Relaxed structures from a DFT study of N on C's site at the C core of the 90° Shockley partial in SiC (F-43m)

They can include metastable forms and reference structures, such as a clean host or a free molecule. Learned potentials proposed many of the starting structures, and made any amorphous part.

The defect in the dipole's cell (C287NSi288, charge +1), relaxed in r2SCAN:
576
Lattice="15.0888 -15.1411 0.0158 16.9147 15.1411 -0.0209 0 0 12.3218" pbc="T T T"
Si 17.459 -12.285 0.011
C 12.053 -10.416 0.009
Si 13.837 -9.778 0.009
C 8.443 -7.882 0.016
C 13.824 -7.883 0.006
Si 15.609 -7.254 0.006
C 15.647 -5.363 0.005
C 20.932 -5.38 0.005
Si 22.7 -4.792 0.028
Si 6.601 -4.694 0.011
Si 17.433 -4.734 0.003
C 22.777 -2.901 0.008
C 6.524 -2.803 0.006
C 17.542 -2.844 0.001
Si 2.873 -2.195 0.011
Si 14.034 -2.196 0.003
C 2.612 -0.308 0.032
C 14.295 -0.312 0.004
Si 0.81 0.322 0.003
Si 6.049 0.361 0.016
C 16.278 2.212 -0.002
C 27.266 2.152 0
Si 18.078 2.844 -0.005
Si 29.046 2.83 -0.008
Si 12.823 2.899 0
C 18.153 4.734 0.001
C 23.549 4.681 0.028
C 12.866 4.768 0.006
Si 25.352 5.333 0.005
Si 14.63 5.377 0.003
Si 19.949 5.356 0.005
C 9.339 7.245 -0.003
C 14.636 7.256 0.006
C 19.966 7.253 0.002
Si 11.101 7.851 0.017
Si 16.402 7.887 0
Si 21.756 7.888 0.007
C 11.075 9.735 0.041
C 16.362 9.775 -0.004
C 21.73 9.789 -0.004
Si 12.833 10.35 0.004
Si 18.128 10.409 -0.007
C 18.026 12.298 -0.015
Si 10.914 0.501 0.138
Si 23.541 2.758 0.066
Si 24.515 -2.309 0.192
C 25.065 -0.506 0.595
Si 8.813 0.505 1.166
C 26.591 -0.496 1.315
C 9.41 -2.732 1.449
C 13.051 -12.936 1.545
Si 14.815 -12.294 1.549
C 14.738 -10.406 1.548
C 20.03 -10.367 1.53
Si 16.507 -9.771 1.547
C 11.131 -7.886 1.546
C 16.492 -7.884 1.545
C 21.776 -7.882 1.538
Si 12.931 -7.253 1.548
Si 18.262 -7.251 1.544
C 12.968 -5.351 1.547
C 18.296 -5.368 1.543
C 7.55 -5.297 1.547
Si 20.068 -4.755 1.546
Si 9.368 -4.66 1.508
Si 14.773 -4.729 1.546
C 20.161 -2.87 1.535
C 14.882 -2.835 1.548
Si 11.339 -2.15 1.526
Si 16.698 -2.203 1.54
C 22.177 -0.385 1.488
C 16.938 -0.317 1.527
Si 18.76 0.312 1.499
Si 30.173 0.313 1.511
C 3.26 2.229 1.533
C 13.647 2.222 1.541
C 18.961 2.2 1.529
C 8.448 2.32 1.465
Si 20.793 2.806 1.534
Si 4.982 2.903 1.516
Si 10.199 2.947 1.524
Si 15.425 2.85 1.541
C 15.495 4.738 1.543
C 20.846 4.709 1.543
C 26.244 4.664 1.538
C 10.219 4.798 1.538
Si 6.696 5.399 1.508
Si 11.987 5.383 1.543
Si 17.274 5.368 1.541
C 17.289 7.26 1.541
C 22.667 7.252 1.549
Si 13.748 7.872 1.547
Si 19.071 7.891 1.541
C 13.71 9.752 1.547
C 19.039 9.787 1.536
Si 15.463 10.395 1.536
Si 20.821 10.431 1.535
C 15.359 12.281 1.519
Si 17.105 12.931 1.521
C 16.882 14.821 1.517
Si 11.132 -9.802 1.551
Si 23.544 -7.298 1.553
Si 7.545 -7.23 1.559
C 23.542 -5.447 1.56
Si 25.287 -4.844 1.632
C 3.822 -2.813 1.555
Si 21.931 -2.271 1.554
Si 26.968 -2.326 1.562
Si 5.609 -2.144 1.568
C 5.334 -0.257 1.613
C 11.758 -0.298 1.589
Si 3.479 0.343 1.563
Si 13.501 0.33 1.559
Si 26.27 2.728 1.551
Si 22.653 5.33 1.567
C 11.985 7.252 1.554
C 25.267 -3 1.703
C 24.385 2.1 1.653
Si 23.92 0.232 1.869
C 9.092 -0.276 2.893
Si 8.601 -2.103 3.021
C 29.275 -0.336 3.01
Si 21.341 0.269 3.019
Si 27.405 0.269 2.968
Si 7.577 2.946 3.014
C 7.579 4.801 3.042
C 15.713 -12.927 3.088
Si 17.464 -12.287 3.092
C 12.051 -10.422 3.088
C 17.395 -10.402 3.086
Si 13.836 -9.781 3.087
Si 19.149 -9.762 3.081
C 8.443 -7.885 3.096
C 13.825 -7.886 3.086
C 19.132 -7.889 3.083
Si 15.609 -7.256 3.085
Si 20.894 -7.277 3.081
Si 10.238 -7.23 3.084
C 15.648 -5.365 3.084
C 20.905 -5.417 3.085
C 10.258 -5.302 3.071
Si 22.667 -4.849 3.095
Si 12.082 -4.703 3.087
Si 17.433 -4.735 3.083
Si 6.652 -4.637 3.093
C 22.68 -3.022 3.088
C 27.846 -2.903 3.102
C 12.166 -2.804 3.096
C 17.542 -2.847 3.079
C 6.644 -2.669 3.092
Si 2.864 -2.198 3.088
Si 14.026 -2.19 3.091
Si 19.33 -2.223 3.076
C 2.62 -0.307 3.086
C 14.298 -0.306 3.112
C 19.55 -0.336 3.056
Si 0.821 0.323 3.07
Si 10.864 0.347 3.091
Si 16.105 0.324 3.087
C 11.014 2.239 3.059
C 16.285 2.213 3.079
C 21.66 2.154 3.095
C 27.243 2.164 3.064
C 5.821 2.351 3.068
Si 18.086 2.842 3.074
Si 29.034 2.822 3.06
Si 12.788 2.856 3.076
C 12.844 4.74 3.083
C 18.159 4.735 3.079
C 23.547 4.679 3.127
Si 25.353 5.329 3.086
Si 9.341 5.397 3.074
Si 14.617 5.363 3.082
Si 19.956 5.359 3.083
C 14.626 7.247 3.085
C 9.337 7.253 3.083
C 19.976 7.264 3.08
Si 11.105 7.846 3.104
Si 16.395 7.883 3.081
Si 21.771 7.905 3.085
C 11.09 9.701 3.13
C 16.356 9.771 3.076
C 21.761 9.829 3.076
Si 12.827 10.357 3.096
Si 18.123 10.407 3.073
C 18.019 12.296 3.062
Si 14.465 12.919 3.056
Si 6.012 0.5 3.215
Si 23.532 2.757 3.185
Si 24.355 -2.346 3.273
C 23.848 -0.515 3.73
Si 8.106 0.51 4.251
C 22.309 -0.504 4.403
C 26.734 -0.381 4.548
C 8.438 2.321 4.549
C 13.037 -12.938 4.622
Si 14.809 -12.3 4.627
C 14.734 -10.409 4.628
C 20.029 -10.364 4.63
Si 11.151 -9.779 4.629
Si 16.504 -9.774 4.627
C 11.141 -7.872 4.623
C 16.489 -7.887 4.626
C 21.778 -7.881 4.621
Si 18.258 -7.256 4.623
Si 23.545 -7.287 4.638
Si 7.544 -7.232 4.637
Si 12.937 -7.247 4.625
C 12.974 -5.351 4.622
C 18.289 -5.376 4.624
C 23.545 -5.43 4.646
C 7.549 -5.301 4.633
Si 20.06 -4.768 4.623
Si 9.365 -4.662 4.623
Si 14.777 -4.729 4.624
C 20.14 -2.894 4.621
C 3.803 -2.832 4.623
C 14.89 -2.84 4.624
C 9.403 -2.734 4.619
Si 21.907 -2.329 4.611
Si 26.961 -2.27 4.634
Si 16.702 -2.204 4.621
Si 5.573 -2.145 4.628
C 16.943 -0.318 4.621
Si 3.416 0.334 4.646
Si 13.436 0.341 4.648
Si 18.744 0.315 4.603
Si 30.154 0.311 4.57
C 3.252 2.228 4.622
C 13.635 2.225 4.621
C 18.95 2.204 4.617
Si 15.422 2.848 4.617
Si 20.774 2.82 4.621
Si 26.34 2.81 4.637
Si 4.977 2.908 4.62
Si 10.193 2.901 4.598
C 15.492 4.736 4.622
C 20.84 4.719 4.627
C 26.28 4.712 4.621
C 10.215 4.768 4.609
Si 22.648 5.34 4.648
Si 6.697 5.398 4.594
Si 11.982 5.37 4.627
Si 17.274 5.365 4.619
C 11.985 7.239 4.639
C 17.287 7.257 4.62
C 22.665 7.257 4.63
Si 13.747 7.867 4.628
Si 19.069 7.887 4.62
C 13.714 9.743 4.628
C 19.034 9.78 4.613
Si 15.462 10.397 4.616
Si 20.814 10.422 4.614
C 15.366 12.286 4.602
Si 17.109 12.932 4.602
C 16.886 14.824 4.583
Si 25.299 -4.828 4.685
C 25.28 -2.976 4.743
Si 11.296 -2.153 4.651
C 5.16 -0.283 4.682
C 11.576 -0.267 4.694
C 24.558 2.14 4.741
Si 24.99 0.262 4.951
C 7.824 -0.284 5.961
Si 21.515 0.261 6.049
Si 8.319 -2.138 6.093
C 19.639 -0.339 6.104
C 29.36 -0.339 6.125
Si 27.57 0.268 6.079
C 21.691 2.156 6.138
C 5.873 2.256 6.144
Si 7.587 2.933 6.102
C 7.578 4.79 6.128
Si 9.343 5.385 6.147
C 18.025 12.298 6.147
Si 14.471 12.91 6.143
C 15.707 -12.927 6.17
Si 17.458 -12.285 6.172
C 12.055 -10.414 6.171
C 17.394 -10.398 6.168
Si 13.838 -9.777 6.17
Si 19.147 -9.744 6.162
C 8.443 -7.881 6.178
C 13.824 -7.882 6.167
C 19.137 -7.87 6.164
Si 15.609 -7.254 6.167
Si 20.905 -7.257 6.161
Si 10.242 -7.239 6.164
C 15.647 -5.363 6.166
C 20.929 -5.382 6.167
C 10.273 -5.327 6.151
Si 22.698 -4.789 6.182
Si 6.6 -4.694 6.172
Si 12.092 -4.714 6.162
Si 17.433 -4.734 6.164
C 22.757 -2.902 6.187
C 27.844 -2.917 6.17
C 6.523 -2.803 6.166
C 12.197 -2.822 6.161
C 17.544 -2.844 6.163
Si 2.872 -2.195 6.172
Si 14.035 -2.196 6.163
Si 19.341 -2.22 6.154
C 2.612 -0.309 6.193
C 14.296 -0.312 6.164
Si 0.809 0.322 6.165
Si 16.094 0.324 6.152
Si 6.049 0.361 6.177
C 16.278 2.212 6.159
C 27.268 2.158 6.166
C 11.071 2.348 6.154
Si 18.079 2.843 6.155
Si 23.542 2.757 6.225
Si 29.045 2.833 6.154
Si 12.823 2.9 6.161
C 18.153 4.734 6.161
C 23.55 4.681 6.19
C 12.865 4.768 6.167
Si 25.352 5.333 6.165
Si 14.629 5.378 6.164
Si 19.949 5.355 6.165
C 9.339 7.242 6.158
C 14.634 7.257 6.167
C 19.966 7.253 6.163
Si 11.102 7.851 6.181
Si 16.4 7.888 6.161
Si 21.756 7.888 6.167
C 11.08 9.718 6.212
C 16.36 9.776 6.157
C 21.73 9.789 6.157
Si 12.828 10.354 6.167
Si 18.127 10.409 6.154
Si 24.522 -2.321 6.335
Si 10.914 0.502 6.299
C 25.06 -0.504 6.765
Si 8.813 0.505 7.327
C 26.591 -0.493 7.474
C 9.41 -2.732 7.609
C 8.448 2.32 7.627
C 13.051 -12.936 7.708
Si 14.815 -12.295 7.711
C 14.738 -10.406 7.709
C 20.031 -10.367 7.691
Si 11.133 -9.802 7.712
Si 16.507 -9.771 7.708
C 11.131 -7.886 7.708
C 16.492 -7.884 7.706
C 21.776 -7.882 7.699
Si 12.931 -7.252 7.708
Si 18.262 -7.251 7.705
Si 23.545 -7.297 7.709
Si 7.545 -7.229 7.72
C 12.968 -5.351 7.708
C 18.295 -5.369 7.705
C 23.543 -5.446 7.72
C 7.55 -5.297 7.708
Si 20.067 -4.755 7.706
Si 9.368 -4.66 7.669
Si 14.773 -4.729 7.707
C 20.158 -2.869 7.705
C 3.822 -2.813 7.716
C 14.882 -2.835 7.709
Si 21.929 -2.27 7.714
Si 26.97 -2.324 7.712
Si 11.339 -2.15 7.687
Si 16.698 -2.203 7.7
Si 5.609 -2.144 7.729
C 22.179 -0.382 7.654
C 11.758 -0.298 7.75
C 16.939 -0.317 7.688
Si 3.479 0.343 7.724
Si 13.501 0.329 7.72
Si 18.762 0.312 7.66
Si 30.173 0.313 7.671
C 3.26 2.229 7.694
C 13.647 2.222 7.702
C 18.961 2.2 7.689
Si 26.271 2.729 7.713
Si 20.793 2.806 7.694
Si 4.982 2.903 7.677
Si 10.199 2.946 7.686
Si 15.425 2.85 7.701
C 15.495 4.738 7.703
C 20.846 4.709 7.704
C 26.244 4.665 7.7
C 10.219 4.798 7.7
Si 22.653 5.33 7.728
Si 6.696 5.4 7.668
Si 11.988 5.382 7.707
Si 17.275 5.368 7.702
C 11.987 7.25 7.72
C 17.29 7.26 7.702
C 22.667 7.252 7.71
Si 13.749 7.872 7.709
Si 19.071 7.891 7.701
C 13.712 9.751 7.711
C 19.039 9.787 7.696
Si 15.464 10.395 7.698
Si 20.821 10.431 7.696
C 15.362 12.28 7.688
Si 17.106 12.931 7.686
C 16.883 14.821 7.68
Si 25.288 -4.84 7.784
C 5.334 -0.257 7.774
C 24.384 2.103 7.821
C 25.267 -2.991 7.899
Si 23.925 0.233 8.023
C 9.092 -0.276 9.054
Si 27.4 0.264 9.119
C 15.714 -12.927 9.25
C 12.05 -10.423 9.249
C 17.395 -10.402 9.248
Si 13.835 -9.781 9.248
Si 19.15 -9.761 9.241
C 13.824 -7.887 9.247
C 19.133 -7.888 9.244
Si 15.609 -7.256 9.246
Si 20.895 -7.276 9.24
Si 10.237 -7.229 9.245
C 15.648 -5.365 9.245
C 20.906 -5.417 9.247
C 10.258 -5.302 9.232
Si 22.666 -4.853 9.247
Si 12.082 -4.703 9.248
Si 17.432 -4.735 9.244
C 17.539 -2.847 9.242
Si 2.866 -2.198 9.25
Si 19.325 -2.222 9.239
Si 8.601 -2.103 9.182
C 2.621 -0.307 9.248
C 19.55 -0.335 9.218
C 29.272 -0.338 9.172
Si 0.822 0.324 9.231
Si 16.105 0.325 9.247
Si 21.34 0.271 9.18
C 11.015 2.239 9.221
C 16.285 2.213 9.239
C 27.242 2.158 9.228
C 5.822 2.352 9.229
Si 18.085 2.842 9.234
Si 29.034 2.82 9.221
Si 7.577 2.947 9.175
Si 12.789 2.855 9.237
C 12.846 4.738 9.245
C 18.159 4.736 9.239
C 7.58 4.803 9.203
Si 25.352 5.33 9.247
Si 9.342 5.398 9.235
Si 14.619 5.362 9.243
Si 19.956 5.359 9.243
C 14.628 7.245 9.246
C 9.339 7.257 9.244
C 19.976 7.264 9.241
Si 16.397 7.881 9.242
Si 21.771 7.906 9.246
C 16.358 9.77 9.238
C 21.762 9.829 9.236
Si 18.125 10.406 9.234
C 18.022 12.295 9.226
Si 14.463 12.918 9.221
Si 17.465 -12.286 9.253
C 8.442 -7.884 9.257
Si 6.652 -4.636 9.254
C 22.69 -3.027 9.262
C 27.83 -2.907 9.273
C 12.166 -2.804 9.257
C 6.645 -2.669 9.253
Si 14.025 -2.19 9.251
C 14.298 -0.306 9.272
Si 10.865 0.347 9.252
C 21.658 2.156 9.258
Si 23.529 2.761 9.345
C 23.546 4.681 9.289
Si 11.106 7.846 9.266
C 11.088 9.716 9.298
Si 12.835 10.353 9.257
Si 24.35 -2.34 9.42
Si 6.013 0.501 9.376
C 23.851 -0.54 9.917
Si 8.106 0.51 10.411
C 22.306 -0.508 10.566
C 26.715 -0.402 10.704
Si 30.154 0.311 10.73
C 8.438 2.322 10.71
C 16.885 14.823 10.744
C 13.038 -12.939 10.782
Si 14.81 -12.299 10.788
C 14.734 -10.41 10.789
C 20.031 -10.361 10.791
Si 11.15 -9.779 10.79
Si 16.504 -9.774 10.788
C 11.141 -7.873 10.784
C 16.489 -7.887 10.787
C 21.782 -7.873 10.782
Si 18.259 -7.256 10.784
Si 23.55 -7.285 10.798
Si 7.544 -7.231 10.798
Si 12.936 -7.248 10.786
C 12.973 -5.351 10.783
C 18.289 -5.376 10.785
C 23.554 -5.41 10.805
C 7.549 -5.301 10.794
Si 20.059 -4.769 10.784
Si 25.302 -4.849 10.844
Si 9.365 -4.662 10.784
Si 14.776 -4.729 10.785
C 20.138 -2.894 10.783
C 3.805 -2.832 10.784
C 14.888 -2.84 10.785
C 9.403 -2.734 10.78
Si 21.899 -2.327 10.771
Si 26.97 -2.267 10.792
Si 11.296 -2.153 10.812
Si 16.699 -2.203 10.782
Si 5.574 -2.145 10.789
C 5.161 -0.282 10.843
C 16.941 -0.318 10.782
Si 3.417 0.335 10.807
Si 13.436 0.341 10.809
Si 18.741 0.317 10.764
C 3.254 2.23 10.783
C 13.636 2.223 10.782
C 18.949 2.205 10.778
Si 15.422 2.847 10.778
Si 20.773 2.821 10.782
Si 26.34 2.811 10.797
Si 4.979 2.91 10.781
Si 10.194 2.901 10.759
C 15.492 4.736 10.783
C 20.839 4.72 10.788
C 26.279 4.711 10.782
C 10.215 4.77 10.77
Si 22.646 5.342 10.81
Si 6.7 5.401 10.754
Si 11.983 5.369 10.787
Si 17.274 5.365 10.78
C 11.986 7.24 10.8
C 17.289 7.256 10.781
C 22.664 7.258 10.791
Si 13.75 7.863 10.789
Si 19.07 7.886 10.781
C 13.717 9.741 10.789
C 19.035 9.78 10.774
Si 15.466 10.394 10.777
Si 20.815 10.422 10.775
C 15.364 12.285 10.763
Si 17.109 12.932 10.763
N 25.286 -2.98 10.894
C 11.576 -0.268 10.855
C 24.556 2.14 10.901
Si 24.985 0.272 11.115
C 7.825 -0.283 12.122
Si 21.509 0.261 12.213
Si 27.567 0.262 12.242
C 15.708 -12.927 12.331
C 17.395 -10.397 12.329
Si 19.148 -9.743 12.324
C 19.139 -7.868 12.324
Si 20.907 -7.256 12.324
Si 10.242 -7.239 12.325
C 10.273 -5.328 12.312
Si 12.091 -4.714 12.323
C 27.82 -2.919 12.319
C 12.196 -2.822 12.322
Si 19.336 -2.22 12.314
Si 8.319 -2.137 12.254
C 19.636 -0.338 12.264
C 29.355 -0.341 12.284
Si 16.093 0.324 12.314
C 21.69 2.156 12.299
C 5.873 2.257 12.305
C 11.071 2.348 12.314
Si 7.587 2.933 12.263
C 7.579 4.792 12.289
Si 9.343 5.385 12.309
Si 14.466 12.91 12.299
